* monoclinic HfO<sub>2</sub> in P2<sub>1</sub>/c, barium-vacancy pair (Ba<sub>Hf</sub>–V<sub>O</sub>), charge -1, spin 1/2, on the O site with 3 Hf at a mean 2.08 Å, about C1 symmetry, nucleus: Hf with 6 O at 2.07 to 2.19 Å, with the most spin: PBEsol on HSE06 geometries net unpaired spin inside the atomic Voronoi polyhedron 0.273 electrons